ordered Ge1.5Si1.5N4 (space group P-6, No. 174), S_N center (next to 3 Si), 1 in every 16 substituted
functional: SevenNet-l3i5 (machine-learned potential)
substitution energy: 2.76 eV

CuInSTe (space group R3m), (11-20) surface, 6.3 Å film
functional: PBEsol
ionization potential: 4.77 eV

ordered In0.6Ga0.4P0.6As0.4 (space group R3m, No. 160), (11-20) face, film 8.2 angstroms in thickness
functional: PBEsol
ionization potential: 5.16 eV

GeMoSi (space group Pmn2_1, No. 31), neutral V_Ge center (8-fold site), 24-atom supercell
functional: PBE
average DOS within approximately ±0.4 eV of the Fermi level: 0.385 states/eV per atom